DFT results

Compound & Space group & Case & Method & Remark & Result \\
\hline
Mn₅Co₆Ge & No. 71 & - & PBEsol & without LO-TO splitting & maximum zone-center phonon frequency (no LO-TO splitting) 310 cm⁻¹ \\
Ba₂ZrS₂Te₂ & No. 139 & uniaxial [001] strain of +3%, laterally clamped & PBE0-1/3 & - & computed E_g^dir 1.758 eV \\